First-principles data

HSE06 hybrid DFT gives ordered In0.6Ga0.4Sb [P4/mmm] (remark: doubtful: it includes the strain energy of another functional's geometry) an E_f of 0.1 eV per atom.
MACE-MPA-0 (machine-learned potential) gives Cr2TaNbC4 [P2/m] an E_f of -0.2 eV per atom.
r2SCAN meta-GGA predicts that K2TeCl4I2 [I4/m] has an E_f of -1.3 eV per atom.
r2SCAN meta-GGA gives CsLaAs [Imm2] an E_f of -0.5 eV per atom.
LAK gives BaTa4C6 [P4/mmm] (remark: doubtful: it includes the strain energy of another functional's geometry) an E_f of 0.5 eV per atom.
DFT (PBEsol) predicts that Hf2TiRuO8 [C2/m] has an E_f of -2.8 eV per atom.
rVV10 gives Ta2MoWS8 [Pmm2] an E_f of -1.0 eV per atom.
r2SCAN+rVV10 gives Tl2AsGeH [P21/m] an E_f of 0.1 eV per atom.